Computed values

PBEsol run on Heusler AlPd2Sc in Fm-3m, #225 finished: rise of pressure for each kelvin at fixed volume and 300 K by PBEsol = 5.84 MPa/K